First-principles data

Cu2MoO4 (P2/c), temperature: 900, bands: hse06, doping: 19 by Boltzmann transport at a constant relaxation time (r²SCAN's bands fitted to HSE06's, with spin-orbit coupling) → S (p = 10¹⁹ cm⁻³, T = 900 K, constant τ) 626 μV K⁻¹, hole inertial (conductivity) effective mass at 900 K for p = 10¹⁹ cm⁻³ 3.60 m₀, Nv*K* (p-type, 10¹⁹ cm⁻³, 900 K) 1.3, maximum p-type power factor at 900 K (τ = 10 fs) 40.5 μW/(cm K²), best-axis power factor S²σ at optimal hole doping at 900 K for a relaxation time of 10 fs 74.5 μW/(cm K²), p-type PF_best/PF_worst at 900 K and the optimal doping for the best axis 6.1
rhombohedral Bi3SbS6 (R-3m), temperature: 900, bands: hse06, doping: 19 by Boltzmann transport at a constant relaxation time (r²SCAN's bands fitted to HSE06's, without spin-orbit coupling) → S (p = 10¹⁹ cm⁻³, T = 900 K, constant τ) 496 μV K⁻¹, hole inertial (conductivity) effective mass at 900 K for p = 10¹⁹ cm⁻³ 2.53 m₀, Nv*K* (p-type, 10¹⁹ cm⁻³, 900 K) 0.5, maximum p-type power factor at 900 K (τ = 10 fs) 14.7 μW/(cm K²), best-axis power factor S²σ at optimal hole doping at 900 K for a relaxation time of 10 fs 18.8 μW/(cm K²), p-type PF_best/PF_worst at 900 K and the optimal doping for the best axis 2.8
tetragonal Zn2BiSb3 (P4_1), temperature: 900, bands: hse06, doping: 19 by Boltzmann transport at a constant relaxation time (r²SCAN's bands fitted to HSE06's, with spin-orbit coupling) → S (p = 10¹⁹ cm⁻³, T = 900 K, constant τ) 470 μV K⁻¹, hole inertial (conductivity) effective mass at 900 K for p = 10¹⁹ cm⁻³ 1.58 m₀, Nv*K* (p-type, 10¹⁹ cm⁻³, 900 K) 0.8, maximum p-type power factor at 900 K (τ = 10 fs) 18.8 μW/(cm K²), best-axis power factor S²σ at optimal hole doping at 900 K for a relaxation time of 10 fs 23.2 μW/(cm K²), p-type PF_best/PF_worst at 900 K and the optimal doping for the best axis 2.4